Crystal & Symmetry & Case & Functional & Remark & Result \\
\hline
HfSn & - & film, in (112̄0) orientation,, thickness ≈ 8 Å, Rh substituted for the outermost Hf & DFT-PBEsol & - & N(E) within ~0.2 eV of E_F 0.587 states/eV per atom \\
ZrTi₂NbN₄ (112̄0) & R3m, no. 160 & 7.7 Å thick & DFT-PBEsol & - & N(E) within ~0.2 eV of E_F 0.507 states/eV per atom \\
MnVO₄ (100) & Cmmm, no. 65 & 12.6 Å thick & DFT-PBEsol & - & N(E) within ~0.2 eV of E_F 0.483 states/eV per atom; spin polarization near the Fermi level -35.91 %; maximum spin magnetic moment on a single atom 2.588 μ_B \\
MnP-type NiGe (001) & - & 8.6 Å thick & DFT-PBE & - & N(E) within ~0.2 eV of E_F 0.488 states/eV per atom \\
δ-WN & - & - & DFT-PBE & - & N(E) within ~0.2 eV of E_F 0.497 states/eV per atom; Fermi velocity averaged over the Fermi surface 7.220 10⁵ m/s \\
S-phase MgCuAl₂ & - & - & rev-vdW-DF2 & - & N(E) within ~0.2 eV of E_F 0.269 states/eV per atom \\
Cu (111) & Fm3̄m, no. 225 & 22.7 Å thick & DFT-PBEsol & - & N(E) within ~0.2 eV of E_F 0.312 states/eV per atom \\
NiSnAs₂ (112̄0) & R3m, no. 160 & 6.0 Å thick & DFT-PBE & - & N(E) within ~0.2 eV of E_F 0.342 states/eV per atom \\
NiCuAl₂ (110) & P4/mmm, no. 123 & 4.1 Å thick & DFT-PBE & - & N(E) within ~0.2 eV of E_F 0.361 states/eV per atom \\
Si₃C (112̄0) & R3m, no. 160 & 6.6 Å thick & DFT-r2SCAN & - & N(E) within ~0.2 eV of E_F 0.201 states/eV per atom \\
B20 NiSi & P213 & (001) surface, 6.8 Å film & DFT-PBE & - & N(E) within ~0.2 eV of E_F 0.383 states/eV per atom \\
Pt2Mo-type VNi₂ (110) & Immm, no. 71 & 10.3 Å thick & DFT (LDA) & - & N(E) within ~0.2 eV of E_F 0.886 states/eV per atom \\
Fe2SeTe & P-6m2 & - & DFT-PBEsol & - & N(E) within ~0.2 eV of E_F 1.001 states/eV per atom; spin polarization near the Fermi level -25.80 %; maximum spin magnetic moment on a single atom 1.659 μ_B; isotropic shear modulus μ (Hill approximation) 41.24 GPa; polycrystalline Young's modulus (Hill) 107.0 GPa; C11 135.7 GPa \\
AuCu3-type ScIn₃ (111) & - & 5.1 Å thick & LDA+SOC & doubtful & N(E) within ~0.2 eV of E_F 0.986 states/eV per atom \\
C11b WSi₂ & - & - & DFT (LDA) & - & N(E) within ~0.2 eV of E_F 0.085 states/eV per atom \\
HfTa2C3 & - & (001) film, about 10 Å thick ({110} on the underlying cubic axes) & DFT-PBE & - & N(E) within ~0.2 eV of E_F 0.360 states/eV per atom \\
eta2-AlCu (100) & - & 10.9 Å thick & DFT-r2SCAN & - & N(E) within ~0.2 eV of E_F 0.291 states/eV per atom \\
AgPd₂AuSn₂ & P3̄m1, no. 164 & - & DFT (LDA) & - & N(E) within ~0.2 eV of E_F 0.280 states/eV per atom \\
SnGe & R-3m & (0001) surface, 21.5 Å film, hydrogen-capped & DFT-PBE & doubtful & N(E) within ~0.2 eV of E_F 0.034 states/eV per atom \\
PtNiGeSi (100) & Pmn2₁, no. 31 & 5.2 Å thick & RPBE & - & N(E) within ~0.2 eV of E_F 0.457 states/eV per atom \\
PtSn₄ (001) & Ccce, no. 68 & 12.8 Å thick & DFT-PBEsol & - & N(E) within ~0.2 eV of E_F 0.464 states/eV per atom \\
Ca₂Cu (010) & Pnma, no. 62 & 4.1 Å thick & DFT-PBEsol & - & N(E) within ~0.2 eV of E_F 0.777 states/eV per atom \\
In₂PSb & R3m, no. 160 & - & PBE+D3(BJ) & doubtful & N(E) within ~0.2 eV of E_F 0.044 states/eV per atom \\
InBi & P4/nmm & (100) surface, 12.2 Å film & DFT-PBEsol & doubtful & N(E) within ~0.2 eV of E_F 0.506 states/eV per atom \\